Calculated properties

We ran r2SCAN molecular dynamics on the recoil ejection of Si from the surface of Cl-terminated Si(100)-(2×1) (one Cl per dimer atom) (kick along the outward normal to the Si atom, which has 4 Si-Si bonds to the surface and lies 3.15 Å below the highest atom, 1.18 nm² cell at 0 K, one trajectory after a recoil of 13.44 eV) and found that its outward normal displacement of Si at t = 59.55 fs is 3.52 Å, its outward normal displacement of Si at t = 75.25 fs is 4.02 Å, its outward normal displacement of Si at t = 93.17 fs is 4.53 Å, its outward normal displacement of Si at t = 114.98 fs is 5.03 Å, its outward normal displacement of Si at t = 142.18 fs is 5.55 Å and its outward normal displacement of Si at t = 170.3 fs is 6.03 Å.